r2SCAN+rVV10 gives the Cmcm BaZnOS(010)/Pnma Sr2Si(010) interface a work of separation (WoS) of 0.64 J/m^2, a shortest film–substrate distance of 2.94 angstrom and a dipole potential step across the interface of 0.44 eV.
r2SCAN+rVV10 gives the Fm-3m PbSe(100)/Pa-3 RuTe2(100) interface a work of separation (WoS) of 0.85 J/m^2, a shortest film–substrate distance of 2.61 angstrom and a dipole potential step across the interface of -0.84 eV.
r2SCAN+rVV10 predicts that Ag(111) in contact with GeO2(110) (rutile type) (remark: this method failed a lab check: a work of adhesion's change between two substrates) has an interfacial cleavage energy of 1.03 J/m^2, a W_ad (capped at 2γ_metal) of 1.03 J/m^2 and a contact angle of 99 deg.
r2SCAN+rVV10 with HSE06 band edges predicts that the I-42d MgGeP2(110)/P21/c Ba3P14(010) interface has a valence-band offset (MgGeP2 minus Ba3P14) of 0.72 eV and a conduction-band offset (MgGeP2 minus Ba3P14) of 0.37 eV.
r2SCAN+rVV10 predicts that the Fd-3m YIr2(110)/F-43m GaP(110) interface has a shortest film–substrate distance of 2.28 angstrom and a dipole potential step across the interface of -0.33 eV.
HSE06 with spin–orbit coupling gives AlAs0.5Sb0.5/In0.1875Ga0.8125As0.5Sb0.5 on InP(110) a conduction-band offset (In0.1875Ga0.8125As0.5Sb0.5 minus AlAs0.5Sb0.5) of -0.395 eV, a valence-band offset (AlAs0.5Sb0.5 minus In0.1875Ga0.8125As0.5Sb0.5) of -0.516 eV, a calculated bandgap of AlAs0.5Sb0.5 of 1.520 eV and a calculated bandgap of In0.1875Ga0.8125As0.5Sb0.5 of 0.609 eV.
r2SCAN with HSE06 band edges gives MgIr2/ZnO(0001) (remark: this method failed its lab check) a φ_Bn of -1.27 eV and a φ_Bp of 3.77 eV.
r2SCAN+rVV10 gives I4/mcm Ir3Si(001) on Fm-3m CaF2(110) (remark: this method failed a lab check: work of separation) a work of separation (WoS) of 0.67 J/m^2.
r²SCAN gives Gd5Si3/Si(111), with Al segregation an interfacial energy per unit area (γ_int) of -0.11 J/m^2.
HSE gives the P-4m2 AlInP2(100) [zincblende (110)]/P-4m2 Si3Ge(112) [diamond structure (110)] interface, fit 2 (remark: not checked against measurements) a valence-band offset (AlInP2 minus Si3Ge) of -0.81 eV and a conduction-band offset (AlInP2 minus Si3Ge) of 0.54 eV.
r2SCAN+rVV10 predicts that the Pm-3m PrHg(110)/C2/c Y2SiO5(20-1) interface (remark: this method failed a lab check: work of separation) has a work of separation (WoS) of 1.57 J/m^2.
r²SCAN gives PtGe2/BeTe(001) an interfacial energy per unit area (γ_int) of 0.81 J/m^2.
r2SCAN+rVV10 gives the Pm-3n Nb3Sn(110)/Ia-3 Dy2O3(110) interface (remark: this method failed a lab check: work of separation) a work of separation (WoS) of 2.22 J/m^2.
r2SCAN+rVV10 predicts that the Fm-3m Co(100)/P-4m2 Si3Ge(110) [diamond structure (100)] interface has a shortest film–substrate distance of 2.32 angstrom and a dipole potential step across the interface of -0.44 eV.
r2SCAN with HSE06 band edges predicts that Be/BAs(001) (remark: this method failed a lab check: a barrier's change between two contacts on one III–V crystal; this method failed a lab check: a barrier's change between two nitrides or other such compounds on Si or Ge) has a φ_Bn of 1.09 eV and a φ_Bp of 0.67 eV.
r2SCAN+rVV10 predicts that the P21/c La2SiO5(010)/Fm-3m Ir(111) interface (remark: this method missed its lab check) has a film material's bulk k-value (static, out-of-plane) of 14.5 and a bulk electronic dielectric constant of the film material normal to the interface of 3.65.
r²SCAN gives GdSi/Si(100), with Sb segregation an interfacial energy per unit area (γ_int) of 0.80 J/m^2.
r²SCAN gives substitutional Mg on the Ga site at the Pt(311)/GaN(10-10) interface (sheet concentration of 2.02×10¹⁴ atoms/cm²) (remark: an idealized interface; this method failed its lab check on Si and Ge) an electron barrier change due to interface doping, Φ_Bn(doped) − Φ_Bn(clean) of 0.31 eV.
a dielectric-dependent hybrid with spin–orbit coupling predicts that K0.5Ag0.5NbO3/Ca0.5Pb0.5ZrO3 on K0.5Ag0.5NbO3(001) (remark: this method failed a lab check: barrier for electrons) has a conduction-band offset (Ca0.5Pb0.5ZrO3 minus K0.5Ag0.5NbO3) of 2.289 eV.
r²SCAN predicts that crystalline HfZrN2 on amorphous HfO2 with 4.5 O/nm² between them (remark: a learned potential made the glass) has a Φ_m,vac (separated metal slab) of 5.083 eV.
r2SCAN+rVV10 predicts that the P-3m1 HfS2(0001)/Pmn21 Cu2ZnSiS4(010) interface has a work of separation (WoS) of 0.34 J/m^2, a shortest film–substrate distance of 2.40 angstrom and a dipole potential step across the interface of 0.15 eV.
a dielectric-dependent hybrid with spin–orbit coupling gives the junction between β-AlIn0.5Ga0.5O3 and β-Ga2O3 (substrate: β-AlIn0.5Ga0.5O3(010)) a conduction-band offset (β-Ga2O3 minus β-AlIn0.5Ga0.5O3) of -0.122 eV, a calculated bandgap of β-AlIn0.5Ga0.5O3 of 5.136 eV and a calculated bandgap of β-Ga2O3 of 4.935 eV.
r2SCAN+rVV10 gives Ni(001) in contact with ThH2-structured Pt2Si(112) an interfacial spacing d of 1.80 angstrom.
r2SCAN+rVV10 predicts that the P63/mmc Ti2AlN(0001)/Fm-3m Ba2MgWO6(111) interface (remark: this method failed a lab check: work of separation) has a work of separation (WoS) of 1.54 J/m^2.
r2SCAN+rVV10 predicts that a RuO2(110) contact to BiOBr monolayer has an unrelaxed interfacial cleavage energy of 0.410 J/m^2, a height of the monolayer above the substrate surface of 2.177 angstrom, a work function Φ of the contact of 5.475 eV and a vacuum level shift on adding the 2D layer of -0.314 eV.
r2SCAN+rVV10 with HSE06 band edges predicts that Fm-3m NdSb(100) deposited on Pm-3m SrTiO3(100) (remark: this method failed a lab check: a barrier's change between two metals on one substrate; 4f levels left out) has a φ_Bn of 0.22 eV and a φ_Bp of 3.12 eV.
r2SCAN with HSE06 band edges predicts that MoB/AlAs(001) (remark: this method failed its lab check) has a φ_Bn of 1.01 eV and a φ_Bp of 0.98 eV.
r²SCAN gives interfacial Al occupying the Si site in the C54-TiSi2(010)/Si(001) contact (sheet concentration of 0.67×10¹⁴ atoms/cm²) (remark: the contact is strongly strained; the reference site may not be converged; an idealized interface; this method failed its lab check) a segregation energy relative to bulk silicon of -1.60 eV and a segregation energy from bulk C54-TiSi2 of -0.83 eV.
r2SCAN+rVV10 predicts that the Cm AlGa3N4(010) [wurtzite (11-20)]/Fm-3m CaO(100) interface has a work of separation (WoS) of 0.90 J/m^2, a shortest film–substrate distance of 1.84 angstrom and a dipole potential step across the interface of 2.22 eV.
dielectric-dependent PBE0 predicts that amorphous Ca0.7Ga0.3O0.99N0.11 on Ge (remark: a learned potential made the glass; this method failed its lab check) has a calculated insulator band gap of 4.334 eV.
r2SCAN+rVV10 gives bilayer NiC2N2S2 (remark: this method failed a lab check: normal stiffness) a normal stiffness of 48.6 GPa/nm.
r2SCAN with HSE06 band edges gives Pt3Ga/Si(100) (remark: this method failed its lab check) a φ_Bn of 0.56 eV and a φ_Bp of 0.56 eV.